First-principles data

| Crystal | Space group | Case | Functional | Remark | Result |
|---|---|---|---|---|---|
| ZnGaInO4 | P2/m | complex formed by a W dopant on an In site and antisite Zn on the Ga sublattice, cation-ordered structure, In site coordinated by 6 O, average distance 2.19 Å, total magnetic moment 1 μB for q = +1 and 2 μB for q = 0, metastable configuration for q = +1 | r²SCAN | one charge would lose its carrier to a band; such energies were too low in their lab check | vertical photoionization energy for electron emission from charge state 0 0.51 eV; vertical emission energy for radiative hole capture at charge state 0 1.28 eV |
| clean Si(001)-2×1 at an in-plane strain of −3.0% | - | neutral Al atom on Si's site, periodic surface cell, 2.22 nm² | RPBE//r²SCAN+rVV10 | r2SCAN+rVV10 missed its lab check; includes a rearrangement of the surface; may include the trapping of the dopant's carrier | E_seg, 9th → 2nd layer (negative if favorable) -0.41 eV; segregation energy from layer 9 to layer 3 (beneath a dimer row), negative if favorable -0.52 eV; segregation energy from layer 9 to layer 4 (beneath a dimer row), negative if favorable -0.05 eV |
| the aqueous oxidation of the Si-H bond of SiH2(OH)-H by peracetic acid | - | 3 further explicit waters, etchant at 1 mol/L, multistep oxidation | PBE0-D3(BJ)/SMD//B3LYP-D4 | this method missed its lab check | Gibbs free energy of the reactant complex relative to the separated reactants at 25 °C 14.5 kJ/mol; free energy of TS1 with respect to the isolated reactants at 25 °C (Si–O formation with 2 H transfers) 59.9 kJ/mol; ΔG of the first intermediate (adduct) vs. separated reactants at 25 °C 60.3 kJ/mol; free energy of intermediate 2 (an adduct) with respect to the isolated reactants at 25 °C 33.0 kJ/mol; Gibbs energy of the third transition state relative to the separated reactants (H-O forms, Si-H breaks, O-O breaks and 3 H transfers, 25 °C) 80.2 kJ/mol; Gibbs free energy of the product complex relative to the separated reactants at 25 °C -426.7 kJ/mol |
| luzonite Ga3AlAs4 | P-43m | Pd on Ga's site, an ordered alloy | DD-RSH-CAM | - | d_min(Pd–As), q = +1 2.44 Å; off-center displacement of Pd (charge state +1) 0.01 Å; d_min(Pd–As), q = 0 2.40 Å; off-center displacement of Pd (charge state 0) 0.28 Å; d_min(Pd–As), q = -1 2.44 Å; off-center displacement of Pd (charge state -1) 0.18 Å |
| CH3CH2I* → C2H5* + I* on Mo(110) already carrying 10.7 × 10¹⁴ CO/cm² | - | cell cross-section 1.12 nm^2 | harmonic transition-state theory on RPBE//rev-vdW-DF2 | - | log10 of the reverse rate constant in s⁻¹ at 300 °C, per site at unit coverages 4.9; log10 of the reactive sticking coefficient at 300 °C, neglecting site blocking by the layer -28.0 |
| amorphous Ga2O3 | - | metal with a share of the trapped electrons at an O vacancy holding one H (charge -1; with two electrons trapped on metals) | r²SCAN | such values missed their lab check; a learned potential made the glass; some sites aren't minima in HSE06; some sites include a lasting rearrangement of the glass | average magnitude of C_Q(⁷¹Ga) over 52 such Ga sites 25.5 MHz; lowest gallium-71 quadrupolar coupling magnitude C_Q across 52 sites where the atom is gallium 11.5 MHz; greatest absolute value of e²qQ/h (C_Q) for ⁷¹Ga among 52 such sites occupied by gallium 40.6 MHz; ⁷¹Ga NMR C_Q magnitude spread (1σ, 52 sites where that atom is Ga) 6.3 MHz; mean absolute quadrupolar coupling constant C_Q (e²qQ/h) of ⁷¹Ga over the 3 sites with 2 O and 1 H neighbours 24.5 MHz; mean abs. C_Q(⁷¹Ga), 37 GaO_3 sites 25.8 MHz |
| HCl* on Mo3Si(110) (Si-terminated) with 8.9 Cl per nm² pre-adsorbed | - | cell cross-section 1.35 nm^2 | rev-vdW-DF2 | this method missed its lab check on clean surfaces | chemisorption or physisorption energy (negative if bound) -0.20 eV; adsorption energy relative to that on the clean surface (positive = destabilized) 0.09 eV |
| gas-phase dissociation SbH(NEtMe)2 → SbH(NEtMe) + NEtMe | - | - | B2GP-PLYP-D3(BJ)//ωB97X-D3(BJ) | not checked against measurements | BDE(0 K) 2.16 eV |
| clean Cu(100) surface | - | band of the antisymmetric Cu-N stretch of N bonded to two C and two Cu (mixed with the skeletal bend at N bonded to two C and two Cu; one mode per cell) at the reacting site after the step SiMe3(NMe2) → SiMe3* + NMe2*, supercell cross-section 1.0 nm² | GGA-PBEsol | not checked against measurements; the product may have lower forms | absolute IR intensity A per cell (E-field perpendicular to the surface) 0.0 km/mol |
| an extra W atom in phosphosilicate glass with one P to eight Si | - | mean over cells' lowest sites | r²SCAN+rVV10 on r²SCAN geometries | not checked against measurements; the glass is a bond-switching model | (3+/2+) defect level above the top of the valence band 0.63 eV; (2+/+) defect level above the top of the valence band 1.09 eV; (+/0) defect level above the top of the valence band 1.95 eV |
| homogeneous gas-phase Ta((CH3)3CN)(N(CH3)2)3 + SiH4 reaction producing Ta((CH3)3CNH)(N(CH3)2)3(SiH3) | - | - | ωB97M-V//ωB97X-D3(BJ) | - | Eckart tunneling correction factor for the highest transition state at 100 °C 6.5; Eckart tunneling correction factor for the highest transition state at 200 °C 2.8; Eckart tunneling correction factor for the highest transition state at 300 °C 1.9; Eckart tunneling correction factor for the highest transition state at 400 °C 1.6 |
| In-Ga-Zn oxide (amorphous, 1:1:2 metal atomic ratio) | - | O atom (bonded to 1 Ga and 2 Zn; to 1 In, 1 Ga and 2 Zn without the defect; 2.80 Å from the defect) at an O vacancy (charge 0; the missing O was bonded to 1 In and 2 Zn; nearest metals Zn at 1.9 Å, Zn at 2.0 Å, Ga at 2.7 Å, In at 2.7 Å and Zn at 3.5 Å) | LAK on r²SCAN geometries | such values missed their lab check; a learned potential made the glass | nuclear quadrupole coupling constant C_Q of ¹⁷O 3.60 MHz |
| one Se atom on freestanding h-BN monolayer with a Stone–Thrower–Wales defect | - | the relaxed defect's two sides differ, and one is called the upper, at its deepest site | HSE06-D3(BJ) on r²SCAN+rVV10 geometries | bonds of the sheet break open; new bonds form within the sheet; a lower site may be missing; the atom heals the defect | calculated Γ–Γ electronic gap with 72 membrane atoms per supercell 3.61 eV |
| Ru | P63/mmc | Br adatom on the (0001) surface, unreconstructed, with the B step (close-packed, with a triangular microfacet), on the vicinal (01-19) surface with terraces 10.5 Å wide on average, between A and B steps in turn, one Br per 8.1 Å of step, with Br at the step, bonded to 2 Ru of the step's edge, 1 Ru of the step's foot and 2 Ru of the terrace | GGA-PBEsol | - | vertical distance above the unrelaxed step edge 0.21 Å; lateral offset from the unrelaxed step edge toward the lower terrace 2.13 Å; closest Br-Ru contact 2.66 Å |
| subsurface interstitial N under the Mo/Si-terminated tetragonal MoSi2(110) surface | - | 1.9 N atoms/nm², most stable site 2.15 to 4.3 Å deep | rev-vdW-DF2 | - | maximum displacement of the host atoms 0.56 Å; host strain energy E_strain 2.01 eV |
| reaction HF* → F* + H* on Si-terminated MnP-type RhSi(011) (axes b < a < c) precovered with 10.1 F per nm² | - | cell cross-section 1.58 nm^2 | r²SCAN+rVV10//rev-vdW-DF2 | the same calculation in rev-vdW-DF2 missed its lab check on clean surfaces' barriers; the layer has a lower arrangement that the search missed; the surface itself rearranges; counts from the reactant's rearranged layer; the top may be too high, as its layer is in a higher form than the reactant's; may include a further rebuilding of the surface | ΔΔE_TS (covered − clean, each vs. gas phase) 0.24 eV |